perovskite phase of SrHfO<sub>3</sub>, coherent (001) layer, biaxial misfit strain u<sub>m</sub> = 0%, Pnma phase
functional: r2SCAN+rVV10
remark: not checked against measurements
⟨Sr–X⟩ bond length: 2.688 Å
minimum bond length around Sr: 2.519 Å
Sr effective coordination number: 8.2
maximum strontium offset with respect to its site in the ideal structure: 0.16 Å
⟨Hf–X⟩ bond length: 2.078 Å
minimum bond length around Hf: 2.077 Å